an Zn atom inserted into amorphous Al3O3N (charge +2, Fermi level at mid-gap, mean over cells' lowest sites) was studied in r2SCAN+rVV10 on r2SCAN geometries (remark: not checked against measurements; a learned potential made the glass; the glass settled further in some cells), where its solution energy (against bulk Zn) equals 1.18 eV and its solution energy (against a free Zn atom) equals -0.51 eV.
Within PBEsol on rescaled r2SCAN geometries, F trapped at a vacancy of Nb in NbAl3 (I4/mmm) (F next to 2 Al, including the vacancy's formation, F taken from F2 gas, removed Nb referred to the pure element) (remark: not checked against measurements) is found to have a solution energy (without zero-point energy) of -0.44 eV and a solution energy (with zero-point energy from r2SCAN) of -0.43 eV.
an Sn atom inserted into amorphous Ta2N (relaxed from the largest voids, mean over sites) was studied in r²SCAN (remark: not checked against measurements; a learned potential made the glass; the glass settled further at some sites), where its solution energy (against bulk Sn) equals 1.10 eV.
One NH3 molecule in regular-density glassy SiO2 (structure created by bond switching) (at one cell's lowest site, centred 2.28 Å from the nearest atom of the undisturbed glass, closest contact N to Si 2.03 Å) was studied in rev-vdW-DF2 on r2SCAN+rVV10 geometries (remark: not checked against measurements; the glass is a bond-switching model), where its solution energy (from the free gas, negative if bound) equals -0.77 eV.
an Sb atom inserted into amorphous Zr61Ni39 (relaxed from the largest voids, mean over sites) was studied in RPBE on r2SCAN geometries (remark: not checked against measurements; a learned potential made the glass), where its solution energy (against bulk Sb) equals -0.99 eV and its solution energy at the easiest hop's saddle (against bulk Sb) equals 0.17 eV.
Manganese at a substitutional site in Ti (P63/mmc, No. 194) was studied in PBEsol on r2SCAN geometries (remark: not checked against measurements), where its solution energy (against bulk Mn) equals 0.48 eV.
Within PBEsol on r2SCAN geometries, a nickel-on-cobalt substitution in CoSi2 (Fm-3m, No. 225) (remark: not checked against measurements) is found to have a solution energy (against bulk Ni and bulk Co) of 0.00 eV.
The bound vacancy–phosphorus pair in Rh (Fm-3m, No. 225) (P next to 12 Rh, including the vacancy's formation, P taken from P2 gas) was studied in PBEsol on rescaled r2SCAN geometries (remark: not checked against measurements), where its solution energy (without zero-point energy) equals -1.53 eV.
an extra Na atom in amorphous MgSiO3 (charge +1, Fermi level at mid-gap, mean over cells' lowest sites) was studied in r²SCAN (remark: not checked against measurements; a learned potential made the glass; the glass settled further in some cells), where its solution energy (against bulk Na) equals -2.31 eV and its solution energy (against a free Na atom) equals -3.39 eV.
Within rev-vdW-DF2 on r2SCAN+rVV10 geometries, one CH4 molecule in OSG (SiCOH) with a Si-CH2-Si to Si-O-Si ratio of 1:3 (Si32C16O48H32 cell) (at one cell's lowest site, centred 2.5 Å from the nearest atom of the undisturbed glass, closest contact H to H 2.32 Å) (remark: not checked against measurements; the glass is a bond-switching model) is found to have a solution energy (from the free gas, negative if bound) of -0.27 eV.
Within optB86b-vdW on r2SCAN geometries, nickel at an interstitial site in Ta (Im-3m, No. 229) (remark: not checked against measurements) is found to have a solution energy (against bulk Ni) of 2.60 eV.
an extra Cu atom in porous OSG (SiCOH) with CH3:Si = 2:3 (charge +1, Fermi level at mid-gap, mean over cells' lowest sites) was studied in PBEsol on r2SCAN geometries (remark: not checked against measurements; the glass is a bond-switching model), where its solution energy (against bulk Cu) equals 2.34 eV and its solution energy (against a free Cu atom) equals -1.74 eV.
Within r²SCAN, a cobalt-on-molybdenum substitution in Mo2N (I41/amd, No. 141) (remark: not checked against measurements; the host's order may not be its lowest; the perfect host can distort, which makes this less sure; may not be converged with the cell's size) is found to have a solution energy (against bulk Co and bulk Mo) of 0.34 eV.
Within RPBE on r2SCAN geometries, an B atom inserted into amorphous Ta50Si20N30 (relaxed from the largest voids, mean over sites) (remark: not checked against measurements; a learned potential made the glass; the glass settled further at some sites) is found to have a solution energy (against bulk B) of 0.41 eV.
Within r2SCAN on r2SCAN+rVV10 geometries, one CH4 molecule in hydrogenated amorphous silicon carbonitride (SiCN:H) with 39% H (modelled as Si36N22C28H54) (at one cell's lowest site, centred 2.81 Å from the nearest atom of the undisturbed glass, closest contact H to H 2.33 Å) (remark: not checked against measurements; the glass is a bond-switching model) is found to have a solution energy (from the free gas, negative if bound) of -0.09 eV.
Within PBEsol on rescaled r2SCAN geometries, the V_C–O complex in TaC (Fm-3m, No. 225) (O next to 6 Ta, including the vacancy's formation, O taken from O2 gas, removed C referred to the pure element) (remark: not checked against measurements) is found to have a solution energy (without zero-point energy) of -2.33 eV and a solution energy (with zero-point energy from r2SCAN) of -2.32 eV.
Within PBEsol on rescaled r2SCAN geometries, oxygen at an interstitial site in W (Im-3m, No. 229) (most stable site, O next to 4 W, O taken from H2O with release of H2) (remark: the same calculation in r2SCAN missed its lab check on heats of solution) is found to have a solution energy (without zero-point energy) of 3.30 eV and a solution energy (with zero-point energy from r2SCAN) of 3.12 eV.
Interstitial O in Mo (Im-3m) (most stable site, O next to 6 Mo, O taken from H2O with release of H2) was studied in r²SCAN (remark: this method missed its lab check on heats of solution), where its solution energy (without zero-point energy) equals 2.27 eV and its solution energy (with zero-point energy) equals 2.03 eV.
Within PBEsol on r2SCAN geometries, an extra La atom in hydrogenated amorphous carbon (a-C:H) with 36% H (charge 0, mean over cells' lowest sites) (remark: not checked against measurements; the glass is a bond-switching model; the glass settled further in some cells) is found to have a solution energy (against bulk La) of 0.40 eV and a solution energy (against a free La atom) of -4.34 eV.
Nickel at an interstitial site in AlTiN2 (I41/amd, No. 141) (an ordered alloy) was studied in r²SCAN (remark: not checked against measurements), where its solution energy (against bulk Ni) equals 6.25 eV.
Within RPBE on r2SCAN geometries, a gold-on-titanium substitution in Al3Ti (I4/mmm, No. 139) (remark: not checked against measurements) is found to have a solution energy (against bulk Au and bulk Ti) of 1.49 eV.
Within r2SCAN+rVV10, one Xe atom in amorphous sp²-bonded BN (at one cell's lowest site, centred 3.09 Å from the nearest atom of the undisturbed glass, closest contact Xe to B 3.20 Å) (remark: not checked against measurements; the glass is a bond-switching model) is found to have a solution energy (from the free gas, negative if bound) of -0.16 eV and a zero-point correction to the solution energy of 0.01 eV.
Lithium at an interstitial site in MoSi2 (I4/mmm, No. 139) was studied in r²SCAN (remark: not checked against measurements; may not be converged with the cell's size), where its solution energy (against bulk Li) equals 3.39 eV.
Within r²SCAN, Hf on Al's site in NiAl (Pm-3m) (remark: not checked against measurements) is found to have a solution energy (against bulk Hf and bulk Al) of 0.92 eV.
Within DD-PBE0 on r2SCAN geometries, an Ni atom inserted into amorphous Si3N4 (charge 0, mean over cells' lowest sites) (remark: not checked against measurements; a learned potential made the glass; the guest binds to a flaw of the glass in some cells) is found to have a solution energy (against a free Ni atom) of -2.74 eV.
H trapped at a vacancy of Ru in RuAl (Pm-3m) (H next to 1 Ru, including the vacancy's formation, H taken from H2 gas, removed Ru referred to the pure element) was studied in r2SCAN+rVV10 on rescaled r2SCAN geometries (remark: not checked against measurements), where its solution energy (without zero-point energy) equals 1.66 eV and its solution energy (with zero-point energy from r2SCAN) equals 1.71 eV.
Interstitial C in CuAl2 (I4/mcm) (most stable site, C next to 4 Al, C taken from diamond) was studied in r²SCAN (remark: not checked against measurements), where its solution energy (without zero-point energy) equals 1.12 eV.
Within r²SCAN, an extra Al atom in amorphous GeO2 (charge +3, Fermi level at mid-gap, mean over cells' lowest sites) (remark: not checked against measurements; a learned potential made the glass) is found to have a solution energy (against bulk Al) of -2.23 eV and a solution energy (against a free Al atom) of -5.82 eV.
an extra Co atom in amorphous SiO2 (charge 0, mean over cells' lowest sites) was studied in r2SCAN+rVV10 on r2SCAN geometries (remark: not checked against measurements; a learned potential made the glass), where its solution energy (against bulk Co) equals 3.25 eV and its solution energy (against a free Co atom) equals -1.64 eV.
Within optB86b-vdW on r2SCAN geometries, a copper-on-nitrogen substitution in Ti2N (P42/mnm, No. 136) (rich limits set by the pure elements or spontaneous vacancies, ignoring other compounds) (remark: not checked against measurements) is found to have a solution energy (Ti-rich, Cu from bulk Cu) of 2.93 eV and a solution energy (N-rich, Cu from bulk Cu) of 7.28 eV.
Within r2SCAN+rVV10, one N2 molecule in glassy Al2SiO5 (at one cell's lowest site, centred 2.71 Å from the nearest atom of the undisturbed glass, closest contact N to Al 2.34 Å) (remark: not checked against measurements; a learned potential made the glass) is found to have a solution energy (from the free gas, negative if bound) of -0.38 eV and a zero-point correction to the solution energy of 0.05 eV.
Within PBEsol on r2SCAN geometries, an excess Ga atom dissolved in P-doped SiO2 glass with P:Si of 1:8 (charge +1, Fermi level at mid-gap, mean over cells' lowest sites) (remark: not checked against measurements; the glass is a bond-switching model) is found to have a solution energy (against bulk Ga) of 0.62 eV and a solution energy (against a free Ga atom) of -2.44 eV.